{"formula": "B substituting for Si at the (011) twin boundary in C54 TiSi2", "case": "0.88 solute atoms per nm², with a the shortest axis and c the longest", "xc": "r2SCAN + Landauer transport", "remark": "this method missed its lab check on pure metals' clean boundaries; may not be converged", "impurity-induced excess boundary resistance (resistance × area) [fΩ m²]": -0.014, "resistance-area product [fΩ m²]": 0.813, "average electron reflection coefficient [%]": 33.2, "conductance per area from the Landauer formula [×10¹⁵ S/m²]": 0.4084}
{"formula": "amorphous Si3N4 with 4.3 NH2 and 4.3 NH per nm²", "case": "reaction N-H* + SiMe3(NEt2) → N-SiMe3* + HNEt2 (SiMe3(NEt2) = (diethylamino)trimethylsilane), 1.16 nm² cell, gas at 10 Pa", "xc": "transition-state theory on ωB97M-V//r2SCAN+rVV10", "remark": "r2SCAN+rVV10 missed its lab check on sticking probabilities; its edge-sharing tetrahedra may be unusually reactive; one patch of a glass that a learned potential made; the slab has a lower form", "log10 of net reaction events per site per second at 150 °C, disregarding competing reactions": -12.0, "log10 of net reaction events per site per second at 250 °C, disregarding competing reactions": -10.4, "log10 of net reaction events per site per second at 350 °C, disregarding competing reactions": -9.2, "log10 of net reaction events per site per second at 450 °C, disregarding competing reactions": -8.4}
{"formula": "the reaction MoO(OH)* + H* → MoO* + H2O* on Si-terminated Mo3Si(110)", "xc": "rev-vdW-DF2", "remark": "this method missed its lab check; the saddle is only one stage's, and another may be higher; DFT didn't follow the whole path", "E_a relative to separately adsorbed reactants [eV]": 1.11}
{"formula": "gaseous GeH(OH2)", "case": "name: aquahydridogermanium", "xc": "ωB97M-V//ωB97X-D3(BJ)", "remark": "not checked against measurements", "IP_ad [eV]": 6.37}
{"formula": "the reaction Si2Cl6* → SiCl2SiCl3* + Cl* on Ni-terminated δ-Ni2Si(100) (axes b < a < c)", "xc": "RPBE//rev-vdW-DF2", "remark": "not checked against measurements; a pose with a barely broken bond is lower", "reaction energy with each species adsorbed separately [eV]": -1.23}
{"formula": "the reaction Ru(Me-amd)2(CO)2* + O* → Ru(CH3NC(CH3)NCH2)(Me-amd)(CO)2* + OH* on Ru(0001)", "case": "Me-amd: N,N'-dimethylacetamidinate", "xc": "rev-vdW-DF2", "C-H separation at the saddle point for the dissociating bond [Å]": 1.46, "H–O distance in the transition state, forming bond [Å]": 1.27, "magnitude of the imaginary frequency at the transition state in the rigid-slab approximation [1/cm]": 1426, "net adsorbate charge at the transition state from Bader analysis [e]": -1.67, "ZPE correction to the forward barrier [eV]": -0.17}
{"formula": "gaseous GeH3(CF3)", "case": "name: (trifluoromethyl)germane", "xc": "ωB97X-D3(BJ)", "distance from central Ge to ligand H [Å]": 1.527, "distance between the germanium and carbon atoms [Å]": 2.002, "C–Ge–H angle [deg]": 107, "H-Ge-H bond angle [deg]": 112}
{"formula": "reaction Si2H6* → SiH3SiH2* + H* on Si-terminated ZrSi2(021) (axes c < a < b)", "xc": "rev-vdW-DF2", "remark": "this method missed its lab check", "energy of the activated complex relative to the reactant in the gas phase [eV]": -0.46}
{"formula": "[Cu(NH2OH)2(H2O)]⁺ dissolved in water", "case": "T-shaped, singlet, ligand bound by 2 amine N, protonated at O on N ×2; ligand, in any protonation state: hydroxylamine", "xc": "B3LYP-D4/C-PCM with no outer waters", "shortest bond length from Cu to the ligand's amine N [Å]": 1.948, "longest bond length from Cu to the ligand's amine N [Å]": 1.956, "Cu–O_w bond distance [Å]": 2.464}
{"formula": "wurtzite AlN co-doped with Ca (8.33% of cation sites) and Hf (8.33% of cation sites)", "case": "(0001) film, biaxial strain ε = -3%, one quasi-random cation arrangement in an Al40Ca4Hf4N48 cell", "xc": "r2SCAN+rVV10", "average Born effective charge of Al perpendicular to the c axis [e]": 2.56, "average Born effective charge of Al along the c axis [e]": 2.69, "average Born effective charge of Ca perpendicular to the c axis [e]": 2.22, "average Born effective charge of Ca along the c axis [e]": 2.33, "average Born effective charge of Hf perpendicular to the c axis [e]": 3.63, "average Born effective charge of Hf along the c axis [e]": 3.95}
{"formula": "single-layer Ga2S3 with an α-In2Se3-type structure", "case": "+4% in-plane biaxial strain, relaxed starting from a polar phase, metal coordination number 4 in the lower sublayer and 6 in the upper", "xc": "r2SCAN", "remark": "not checked against measurements; another form is lower than the polar one", "unit cell length a [Å]": 3.752, "vertical distance between the topmost and bottommost atoms [Å]": 5.76, "height of the middle anion above the metals' mean [Å]": 0.339, "2D sheet polarization normal to the plane (positive toward the top) [pC/m]": -12.70, "step in the planar-averaged electrostatic potential, upper vacuum minus lower [V]": -1.434, "mean in-plane 2D stress (positive if tensile) [N/m]": 5.33}
{"formula": "Si(100)-(2×1), with one H on each dimer atom", "case": "reaction Si-H* + Hf(NEt2)4 → Si-Hf(NEt2)3* + HNEt2 (ligand exchange on a hydrogen-ended surface), 1.18 nm² cell", "xc": "RPBE//r2SCAN+rVV10", "remark": "not checked against measurements", "adsorption energy before reaction (negative if bound) [eV]": 0.60, "energy of the separated products relative to the separated reactants [eV]": 0.78, "reaction energy for the lowest-energy site found, between separated reactants and separated products [eV]": 0.87, "energy of the adsorbed products relative to the separated reactants, before desorption [eV]": 1.80, "desorption energy of the volatile product [eV]": -1.02}
{"formula": "amorphous In-Ga oxide (In:Ga = 1:5)", "case": "O atom (bonded to 2 In and 2 Ga; 2.84 Å from the defect) at interstitial H (charge +1; as a hydroxyl; nearest metals Ga at 2.3 Å, Ga at 2.4 Å, Ga at 2.5 Å, In at 3.1 Å and In at 3.2 Å)", "xc": "HSE06 on r2SCAN geometries", "remark": "such values missed their lab check; a learned potential made the glass", "¹⁷O quadrupole coupling constant (C_Q) [MHz]": 2.23}
{"formula": "H-terminated Si0.5Ge0.5(100)-(2×1) (one H per dimer atom)", "case": "reaction Ge-H* + Ge2H6 → Ge-GeH2(GeH3)* + H2, 1.22 nm² supercell", "xc": "ωB97M-V//r2SCAN+rVV10", "remark": "not checked against measurements; one random arrangement of the alloy", "energy change of reaction from isolated reactants to adsorbed products [eV]": -0.63, "reaction energy between isolated reactants and isolated products [eV]": -0.55, "ΔE_des (gaseous product) [eV]": 0.08}
{"formula": "m-hafnium oxide", "case": "substitutional ruthenium impurity at the hafnium site, charge +2, spin 1, about C1 symmetry, nucleus: O with 1 Ru at 1.85 Å and 2 Hf at 2.25 to 2.26 Å, 1.85 Å from the atom with the most spin", "xc": "HSE06", "PAW-sphere p spin population of the atom [electrons]": 0.151}
{"formula": "wurtzite GaN", "sg": "P63mc", "case": "Na on Ga's site, net spin 2 μB at charge 0 and 1 μB at charge -1", "xc": "r2SCAN", "mass-weighted structural difference ΔQ = (Σ m_i ΔR_i²)^½ between charge states 0 and -1 [amu^½ Å]": 1.02, "largest atom displacement on changing charge state, 0/-1 [Å]": 0.06}